Simulation summary

Crystal  Method  Sn-Si distance (centre to ligand) [Å]  Intrinsic atomic orbital charge on the central Sn [e]  Bader charge on the central Sn [e]
gaseous Sn(SiH3)4  PBE0-D3(BJ)  2.565  0.08  0.15